Calculated properties

HSE06 gives LiCuMg2Te2I2 in P-421m a net spin moment of 0.0 Bohr magnetons per atom.